[HSE06@PBE] Li2S (Pnma): calculated min. direct gap = 5.117 eV
[r2SCAN] Al₄CdO₇ (C2/c), +2.4% uniaxial strain along [100], other dimensions held: calculated min. direct gap = 3.604 eV